Compound & Space group & System & Theory & Remark & Substitutional energy [eV] \\
\hline
Ga$_5$AlNP$_5$ & Pm, monoclinic & point defect In$_{\mathrm{Ga}}$ (site 4 of 5), 1 of 10 replaced & r2SCAN meta-GGA & - & 0.57 \\
PtSTe & Pm, monoclinic & point defect Sb$_{\mathrm{Te}}$ (site 1 of 4), 1 of 8 replaced & r²SCAN+D3(BJ) & - & -0.12 \\
Rh$_4$ZnGe$_2$ & P4/mmm, tetragonal & point defect In$_{\mathrm{Zn}}$, 1 of 4 replaced & WC & doubtful: it includes the strain energy of another functional's geometry & 1.03 \\
Ga$_4$NPAs$_2$ & I$\bar{4}$2m, tetragonal & point defect Al$_{\mathrm{Ga}}$, 1 of 16 replaced & SevenNet-l3i5 (machine-learned potential) & - & -0.79 \\
Pt$_2$Si$_3$ & P6$_3$/mmc, hexagonal & point defect As$_{\mathrm{Si}}$ (6-fold site), 1 of 24 replaced & r2SCAN meta-GGA & - & 0.56 \\
YLuO$_3$ & Cm, monoclinic & point defect S$_{\mathrm{O}}$ (site 7 of 9), 1 of 18 replaced & HSE06 hybrid DFT & doubtful & 4.54 \\
Ge$_2$Sb$_4$S$_3$Te$_5$ & Cm, monoclinic & point defect Se$_{\mathrm{S}}$ (site 1 of 3), 1 of 9 replaced & rVV10 & - & 0.22 \\
NbWIr$_6$ & P$\bar{6}$m2, hexagonal & point defect Ti$_{\mathrm{W}}$, 1 of 6 replaced & r2SCAN meta-GGA & - & -1.83 \\